Simulation summary

In₃GaAl₂P₆ in P3m1, no. 156 by PET-MAD-S 1.6+D3(BJ) (machine-learned potential) -> elastic constant C44 30.53 GPa, Poisson's ratio (Hill average) 0.284, Vickers hardness (empirical estimate) 5.667 GPa, longitudinal speed of sound in a polycrystal 5.590 km/s, transverse speed of sound in a polycrystal 3.068 km/s, elastic Debye temperature 359.7 K
FeAlGe in P4/nmm, no. 129 by PET-OMat-S (machine-learned potential) -> elastic constant C44 61.12 GPa, Poisson's ratio (Hill average) 0.262, longitudinal speed of sound in a polycrystal 6.129 km/s, transverse speed of sound in a polycrystal 3.479 km/s, elastic Debye temperature 473.3 K
YAgS₂ in P3̄m1, no. 164 by HSE06 -> elastic constant C44 -1.48 GPa
Cd₃Cu in P4/mmm, no. 123 by PET-OMAD-S (machine-learned potential) -> elastic constant C44 19.12 GPa, Poisson's ratio (Hill average) 0.352, longitudinal speed of sound in a polycrystal 3.394 km/s, transverse speed of sound in a polycrystal 1.620 km/s, elastic Debye temperature 207.3 K
ZrNbAlC in P3̄m1, no. 164 by MACE-MPA-0 (machine-learned potential) -> elastic constant C44 91.02 GPa, Poisson's ratio (Hill average) 0.247, longitudinal speed of sound in a polycrystal 6.560 km/s, transverse speed of sound in a polycrystal 3.802 km/s, elastic Debye temperature 499.3 K
Cd₃Pt₄Zn in I4/mmm, no. 139 by PET-OMAD-S (machine-learned potential) -> elastic constant C44 67.39 GPa, Poisson's ratio (Hill average) 0.356, longitudinal speed of sound in a polycrystal 3.914 km/s, transverse speed of sound in a polycrystal 1.851 km/s, elastic Debye temperature 246.0 K
SrMg₃Ag₂ in P6/mmm, no. 191 by PET-OMat-S (machine-learned potential) -> elastic constant C44 21.81 GPa, Poisson's ratio (Hill average) 0.304, longitudinal speed of sound in a polycrystal 3.853 km/s, transverse speed of sound in a polycrystal 2.046 km/s, elastic Debye temperature 233.8 K
Ti2VC in P63/mmc by PET-OMat-S (machine-learned potential) -> elastic constant C44 33.50 GPa, Poisson's ratio (Hill average) 0.311, longitudinal speed of sound in a polycrystal 6.712 km/s, transverse speed of sound in a polycrystal 3.514 km/s, elastic Debye temperature 492.8 K